## reaction Al(N(CH3)2)Br2* → AlBr2* + N(CH3)2* on Al-terminated D023-ZrAl3(110)
RPBE//rev-vdW-DF2 results
activation barrier from the adsorbed reactant: 0.67 eV
energy of the transition state relative to the gas-phase reactant: -0.85 eV

## Ir(hfac)(CO)2* → Ir(hfac)(CO)* + CO* on Ir(211) + 5.5 H/nm², 1.82 nm² cell, hfac: hexafluoroacetylacetonate
r2SCAN+rVV10//rev-vdW-DF2 results
remark: the same calculation in rev-vdW-DF2 missed its lab check on clean surfaces' barriers
activation barrier from the adsorbed reactant: 0.03 eV
energy of the transition state relative to the gas-phase reactant: -3.69 eV
energy of the transition state less that on the clean surface, both relative to the gas: 1.31 eV

## elementary step SiH2CH3* + * → CH3* + SiH2* on Pt(111)
rev-vdW-DF2 results
remark: this method missed its lab check; the path may rise further; only an estimate, as no saddle converged; further bonds break past the saddle
activation barrier from the adsorbed reactant: 0.01 eV

## the reaction CH3CCH2* → CH3CCH* + H* on Si/Ti-terminated C54-TiSi2(131) (axes a < b < c)
rev-vdW-DF2 results
remark: this method missed its lab check
activation barrier from the adsorbed reactant: 0.42 eV

## the reaction HCHO* → CH2* + O* on Rh(111) precovered with 1.9 (MeCp) per nm², 1.57 nm² cell
optB88-vdW//rev-vdW-DF2 results
remark: the same calculation in rev-vdW-DF2 missed its lab check on clean surfaces' barriers
activation barrier from the adsorbed reactant: 1.03 eV
reverse activation barrier from the separately adsorbed products: 1.19 eV

## dissociation of adsorbed HCHO into CH2* and O* on Ru(0001) carrying 0.6 p-cymene per nm², 1.59 nm² cell, cymene: p-cymene
rev-vdW-DF2 results
remark: this method missed its lab check on clean surfaces' barriers
activation barrier from the adsorbed reactant: 0.94 eV
reverse activation barrier from the separately adsorbed products: 2.05 eV

## the reaction Ni(dmap)2* → Ni(CH3N(CH3)CH2C(CH3)O)(dmap)* + H* on Ni/Si-terminated NiSi(010) (axes b < a < c), dmap: 1-dimethylamino-2-propoxide
optB88-vdW//rev-vdW-DF2 results
remark: the same calculation in rev-vdW-DF2 missed its lab check; a much lower path may exist
activation barrier from the adsorbed reactant: 1.43 eV
energy of the transition state relative to the gas-phase reactant: -2.39 eV

## *AlH2(CH2CHCH2) → *AlH2 + *CH2CHCH2 on the Al-terminated (100) facet of NiAl
r2SCAN+rVV10//rev-vdW-DF2 results
remark: the same calculation in rev-vdW-DF2 missed its lab check; the saddle has no imaginary mode on a rigid slab; the barrier may be too low, as DFT didn't follow the whole path
activation barrier from the adsorbed reactant: 0.33 eV
energy of the transition state relative to the gas-phase reactant: -3.25 eV

## Hf(NH3)F* → HfF* + NH3* on Hf/N-terminated HfN(100)
optB88-vdW//rev-vdW-DF2 results
remark: the same calculation in rev-vdW-DF2 missed its lab check
activation barrier from the adsorbed reactant: 0.83 eV

## dissociation of adsorbed WO2Cl2 into adsorbed WO2Cl and Cl on O-covered, Si-terminated tetragonal WSi2(112) (12.1 O nm⁻²), slab cell with a surface area of 1.24 nm²
rev-vdW-DF2 results
remark: this method missed its lab check on clean surfaces' barriers; the surface itself rearranges; the layer rearranges into a higher form than its reference, and a lower one may exist; an adsorbed state may be short-lived; it may split as it lands; the saddle has no imaginary mode on a rigid slab; may include a further rebuilding of the surface
activation barrier from the adsorbed reactant: 1.16 eV

## surface decomposition of CH3CH2C* to CH3CHC* + H* on the Al termination of Ni2Al3(10-11)
rev-vdW-DF2 results
remark: this method missed its lab check
activation barrier from the adsorbed reactant: 1.11 eV

## the reaction H2* → 2 H* on Si-terminated MnP-type RhSi(011) (axes b < a < c) precovered with 8.8 Cl per nm², 1.58 nm² cell
r2SCAN+rVV10//rev-vdW-DF2 results
remark: the same calculation in rev-vdW-DF2 missed its lab check on clean surfaces' barriers
activation barrier from the adsorbed reactant: 0.01 eV
reverse activation barrier from the separately adsorbed products: 0.71 eV
energy of the transition state relative to the gas-phase reactant: -0.21 eV

## CHNH* → HCN* + H*, Al/Cu-terminated θ-CuAl2(101)
RPBE//rev-vdW-DF2 results
activation barrier from the adsorbed reactant: 1.38 eV

## reaction SiH3CH3* → CH3* + SiH3* on Si-terminated tetragonal MoSi2(112) precovered with 3.6 (Cp) per nm², slab cell with a surface area of 1.65 nm²
r2SCAN+rVV10//rev-vdW-DF2 results
remark: the same calculation in rev-vdW-DF2 missed its lab check on clean surfaces' barriers; the barrier may be too high, as the path starts above the reactants' lowest state; the layer rearranges into a higher form than its reference, and a lower one may exist; the search may have missed a lower arrangement of the layer
activation barrier from the adsorbed reactant: 2.61 eV
energy of the transition state relative to the gas-phase reactant: 2.30 eV

## elementary step Mo(CH2CHCHCH2)2(CH2CHCHCH)* + * → Mo(CH2CHCHCH2)2* + CH2CHCHCH* on Mo(110)
rev-vdW-DF2 results
remark: this method missed its lab check
activation barrier from the adsorbed reactant: 2.02 eV

## reaction Ta((CH3)3CN)(HN(CH3)2)(N(CH3)2)2(NH2)* → Ta((CH3)3CN)(N(CH3)2)2(NH2)* + HN(CH3)2* on N-terminated ε-TaN(10-11)
rev-vdW-DF2 results
remark: this method missed its lab check; the barrier may be too low, as DFT didn't follow the whole path
activation barrier from the adsorbed reactant: 0.01 eV

## *SiH3N(C(CH3)(NCH(CH3)2))(CH(CH3)2) → *SiH2N(C(CH3)(NCH(CH3)2))(CH(CH3)2) + *H step on cobalt (0001)
optB88-vdW//rev-vdW-DF2 results
remark: the same calculation in rev-vdW-DF2 missed its lab check; a lower, chelated state may have been missed; the path may rise further; it probably has a faster way to split; only an estimate, as no saddle converged; further bonds break past the saddle
activation barrier from the adsorbed reactant: 0.14 eV

## reaction SiH3Cl* → SiH2Cl* + H* on Si-terminated PtSi(011) (axes b < a < c) precovered with 4.4 PF3 per nm², slab cell with a surface area of 1.58 nm²
optB88-vdW//rev-vdW-DF2 results
remark: the same calculation in rev-vdW-DF2 missed its lab check on clean surfaces' barriers; the layer rearranges into a lower form than its reference; the layer has a lower arrangement that the search missed; counts from the reactant's rearranged layer; the search may have missed a lower arrangement of the layer
activation barrier from the adsorbed reactant: 0.17 eV

## reaction TiCpCl3* → TiCl3* + (Cp)* on Al-terminated Al3Ti(110) precovered with 2.9 CH3CH(CH2)CH3 per nm², slab cell with a surface area of 1.4 nm²
r2SCAN+rVV10//rev-vdW-DF2 results
remark: the same calculation in rev-vdW-DF2 missed its lab check on clean surfaces' barriers; the program warned about an electronic state; the barrier may be too high, as the path starts above the reactants' lowest state; the layer rearranges into a higher form than its reference, and a lower one may exist; the search may have missed a lower arrangement of the layer
activation barrier from the adsorbed reactant: 1.79 eV

## Al(C2H5)F* → AlF* + C2H5* on Al/Ru-terminated RuAl(110)
optB88-vdW//rev-vdW-DF2 results
remark: the same calculation in rev-vdW-DF2 missed its lab check
activation barrier from the adsorbed reactant: 0.19 eV

## the reaction Si3H8* → SiH3SiHSiH3* + H* on Si-terminated CoSi2(111) precovered with 4.0 (Cp) per nm², 1.49 nm² cell
rev-vdW-DF2 results
remark: this method missed its lab check on clean surfaces' barriers; the layer has a lower arrangement that the search missed; the barrier may be too high, as the path starts above the reactants' lowest state
activation barrier from the adsorbed reactant: 1.55 eV
energy of the transition state relative to the gas-phase reactant: 0.95 eV

## reaction Cu(CF2C(O)CHC(CF3)O)(hfac)* → Cu(CF2C(O)CHC(CF3)O)* + hfac* on Al/Cu-terminated η2-CuAl(001) (axes b < c < a), hfac: hexafluoroacetylacetonate
r2SCAN+rVV10//rev-vdW-DF2 results
remark: the same calculation in rev-vdW-DF2 missed its lab check; only an estimate, as no saddle converged; further bonds break past the saddle
activation barrier from the adsorbed reactant: 0.60 eV

## reaction CN* → C* + N* on Si-terminated HfSi(210) (axes b < c < a)
optB88-vdW//rev-vdW-DF2 results
remark: the same calculation in rev-vdW-DF2 missed its lab check; the surface itself rearranges
activation barrier from the adsorbed reactant: 0.69 eV

## ring cyclo[C(CH3)(SiI2)CHCHCHCH] going to MeCp plus SiI2, all adsorbed, on the Sc/Si-terminated ScSi(010) facet (axes c < a < b)
rev-vdW-DF2 results
remark: this method missed its lab check; a pose with a barely broken bond is lower; the path may rise further; only an estimate, as no saddle converged; a reactant or product has no intact minimum; further bonds break past the saddle
activation barrier from the adsorbed reactant: 0.31 eV